a-Si3N4 with 4.3 NH2/nm² and 4.3 NH/nm², reaction N-H* + HfCp(NMe2)3 → N-Hf(C5H5)(NMe2)2* + HNMe2 (HfCp(NMe2)3 = (cyclopentadienyl)tris(dimethylamido)hafnium) at a full inhibitor layer of butanal (bound by butanal → C4H8O*; 0.9 per nm²), 1.16 nm² cell, gas at 10 Pa by transition-state theory on optB88-vdW//r2SCAN+rVV10 (remark: not checked against measurements; its edge-sharing tetrahedra may be unusually reactive; one patch of a glass that a learned potential made; the slab has a lower form; with estimated vibrations) => log10 of the net turnover frequency in s⁻¹ at 150 °C, neglecting competing reactions 2.3, log10 of the net turnover frequency in s⁻¹ at 250 °C, neglecting competing reactions 1.4, log10 of the net turnover frequency in s⁻¹ at 350 °C, neglecting competing reactions 0.5
gas-phase dissociative electron attachment e⁻ + CuF(vtms) → CuF⁻ + SiMe3(vinyl), vtms: vinyltrimethylsilane by PBE0-D3(BJ)//ωB97X-D3(BJ) (remark: not checked against measurements) => thermochemical threshold at 0 K 0.73 eV
Σ5 (110)/(7-10)[001] asymmetric tilt grain boundary in bcc Mo by RPBE (remark: not checked against measurements) => interfacial work of separation 3.65 J m⁻²
gas-phase dissociation Zr(NH2)2(NMe2)2 → Zr(NH2)2(NMe2) + NMe2 by PBE0-D3(BJ)//ωB97X-D3(BJ) (remark: not checked against measurements) => 0 K bond dissociation energy 3.56 eV
Pca2₁ Hf0.5Zr0.5O2 with 6.25% Y on cation sites, compensated by vacancies on 1.56% of O sites, (111) film at 0% biaxial strain, one quasi-random Hf15Zr15Y2O63 cell, uniform polarization reversal with oxygen crossing the cation planes, through Pbcm by LDA (remark: not checked against measurements) => barrier height for polarization switching 149.5 meV per formula unit, relative energy of the reversed state (initial state = 0, dopants not redistributed) 3.1 meV per formula unit, c-axis spontaneous polarization, half the polarization change on switching 66.4 μC/cm²
orthorhombic dinickel silicide (Ni2Si) (space group Pnma, No. 62), 0.2 at.% excess Ni by r2SCAN + transition-state theory with r2SCAN vibrations (remark: this method missed its lab check on diffusion in compounds; a lower path may exist) => Ea of the net-transport (non-tracer) diffusivity of Ni along a at 300 °C 2.54 eV, log₁₀ of the a-axis Ni diffusivity for net mass transport (not the tracer diffusivity) in cm²/s at 100 °C -35.4, log₁₀ of the a-axis Ni diffusivity for net mass transport (not the tracer diffusivity) in cm²/s at 300 °C -23.4, log₁₀ of the a-axis Ni diffusivity for net mass transport (not the tracer diffusivity) in cm²/s at 400 °C -20.1, D0 of Ni along the a axis for net transport (not tracer diffusion) 0.08 cm²/s, activation volume for net-transport (non-tracer) diffusion of Ni along the a axis 1.02 atomic volumes
4H-silicon carbide, interstitial iron atom, 4H polytype, charge +2, no free-carrier scattering, averaged over directions by HSE06 (partly with r2SCAN force constants) + T-matrix and Boltzmann transport (remark: the same calculation in r2SCAN missed its lab check on dopants that give free carriers; the defect's scattering is probably a little low) => 300 K lattice thermal conductivity at a defect density of 1E17 cm-3 471 W/m-K, κph (T = 300 K, n_def = 1 × 10¹⁸ cm⁻³) 464 W/m-K, lattice thermal conductivity at 300 K for a defect concentration of 1 × 10¹⁹ cm⁻³ 407 W/m-K, kph (300 K, defect conc. 1e20 cm⁻³) 233 W/m-K, kL (300 K, defect conc. 1e21 cm⁻³) 89.6 W/m-K
amorphous SiO2 film surface with an areal OH density of 4.1/nm², reaction O-H* + Ru(EtCp)(dmpd) → O-Ru(EtCp)* + Hdmpd (Ru(EtCp)(dmpd) = (2,4-dimethylpentadienyl)(ethylcyclopentadienyl)ruthenium) at a full inhibitor layer of (dimethylamino)trimethylsilane (bound by SiMe3(NMe2) + H* → SiC3H9* + C2H7N; 2.8 per nm²), 1.45 nm² cell by optB88-vdW//r2SCAN+rVV10 (remark: not checked against measurements; from a constrained structure, not a true saddle; one patch of a glass that a learned potential made; the slab has a lower form) => transition-state energy referenced to the reactants at infinite separation 1.84 eV, ETS − EIS, with the adsorbed state as initial state (IS) 2.63 eV, TS energy on the inhibited surface relative to that on the uninhibited surface, each at its best site 2.67 eV